Crystal & Symmetry & Functional & Result \\
\hline
YNi$_{3}$Cu$_{2}$ & P6/mmm & r²SCAN & 11 component of the elastic stiffness tensor in Voigt notation 233 GPa; 12 component of the elastic stiffness tensor in Voigt notation 110 GPa; 13 component of the elastic stiffness tensor in Voigt notation 99.8 GPa; 33 component of the elastic stiffness tensor in Voigt notation 284 GPa; 44 component of the elastic stiffness tensor in Voigt notation 65.9 GPa \\
La$_{3}$IrBiO & P2$_{1}$/m & r²SCAN+rVV10 & 44 component of the elastic stiffness tensor in Voigt notation 28.0 GPa; 55 component of the elastic stiffness tensor in Voigt notation 19.7 GPa; 66 component of the elastic stiffness tensor in Voigt notation 33.4 GPa; 15 component of the elastic stiffness tensor in Voigt notation 0.2 GPa; 25 component of the elastic stiffness tensor in Voigt notation 0.3 GPa; 35 component of the elastic stiffness tensor in Voigt notation -3.9 GPa \\
CaPdO$_{3}$ & Cmcm & r²SCAN & 11 component of the elastic stiffness tensor in Voigt notation 339 GPa; 12 component of the elastic stiffness tensor in Voigt notation 99.1 GPa; 13 component of the elastic stiffness tensor in Voigt notation 64.4 GPa; 22 component of the elastic stiffness tensor in Voigt notation 217 GPa; 23 component of the elastic stiffness tensor in Voigt notation 126 GPa; 33 component of the elastic stiffness tensor in Voigt notation 329 GPa \\
Ga3AsTe3 & Cm & r²SCAN+rVV10 & 11 component of the elastic stiffness tensor in Voigt notation 94.3 GPa; 12 component of the elastic stiffness tensor in Voigt notation 12.9 GPa; 13 component of the elastic stiffness tensor in Voigt notation 22.2 GPa; 22 component of the elastic stiffness tensor in Voigt notation 94.7 GPa; 23 component of the elastic stiffness tensor in Voigt notation 25.3 GPa; 33 component of the elastic stiffness tensor in Voigt notation 78.5 GPa \\
BaAgScSe$_{2}$S & Cmcm & r²SCAN & 11 component of the elastic stiffness tensor in Voigt notation 104 GPa; 12 component of the elastic stiffness tensor in Voigt notation 33.7 GPa; 13 component of the elastic stiffness tensor in Voigt notation 32.9 GPa; 22 component of the elastic stiffness tensor in Voigt notation 83.4 GPa; 23 component of the elastic stiffness tensor in Voigt notation 33.7 GPa; 33 component of the elastic stiffness tensor in Voigt notation 105 GPa \\
Y6RhZn5 & Cmmm & r²SCAN & 11 component of the elastic stiffness tensor in Voigt notation 129 GPa; 12 component of the elastic stiffness tensor in Voigt notation 34.8 GPa; 13 component of the elastic stiffness tensor in Voigt notation 52.5 GPa; 22 component of the elastic stiffness tensor in Voigt notation 130 GPa; 23 component of the elastic stiffness tensor in Voigt notation 51.6 GPa; 33 component of the elastic stiffness tensor in Voigt notation 110 GPa \\
Ca$_{3}$Cu$_{2}$In$_{3}$ & C2/m & r²SCAN & 46 component of the elastic stiffness tensor in Voigt notation -0.6 GPa \\
BaBi$_{6}$O$_{4}$(AsO$_{4}$)$_{4}$ & P$\bar{1}$ & r²SCAN & 45 component of the elastic stiffness tensor in Voigt notation 1.2 GPa; 46 component of the elastic stiffness tensor in Voigt notation 0.4 GPa; 56 component of the elastic stiffness tensor in Voigt notation 3.1 GPa \\
Sr$_{12}$Ti$_{8}$O$_{27}$ & P$\bar{1}$ & r²SCAN+U & 45 component of the elastic stiffness tensor in Voigt notation -0.2 GPa; 46 component of the elastic stiffness tensor in Voigt notation -0.4 GPa; 56 component of the elastic stiffness tensor in Voigt notation -0.1 GPa \\
In$_{2}$CrSbO$_{8}$ & Cmmm & r²SCAN+U & 44 component of the elastic stiffness tensor in Voigt notation 60.4 GPa; 55 component of the elastic stiffness tensor in Voigt notation 131 GPa; 66 component of the elastic stiffness tensor in Voigt notation 32.8 GPa \\
C9H18N2O4 & P21 & r²SCAN+rVV10 & 11 component of the elastic stiffness tensor in Voigt notation 26.2 GPa; 12 component of the elastic stiffness tensor in Voigt notation 10.7 GPa; 13 component of the elastic stiffness tensor in Voigt notation 7.9 GPa; 22 component of the elastic stiffness tensor in Voigt notation 16.4 GPa; 23 component of the elastic stiffness tensor in Voigt notation 5.7 GPa; 33 component of the elastic stiffness tensor in Voigt notation 14.1 GPa \\
Zr2TiNi4As4 & Pm & r²SCAN & 11 component of the elastic stiffness tensor in Voigt notation 224 GPa; 12 component of the elastic stiffness tensor in Voigt notation 99.5 GPa; 13 component of the elastic stiffness tensor in Voigt notation 93.8 GPa; 22 component of the elastic stiffness tensor in Voigt notation 231 GPa; 23 component of the elastic stiffness tensor in Voigt notation 106 GPa; 33 component of the elastic stiffness tensor in Voigt notation 267 GPa \\